Calculated properties

disilver selenide (space group P2_1/c) by r²SCAN => mean distance from the Se site to its 8 nearest neighbours 2.920 Å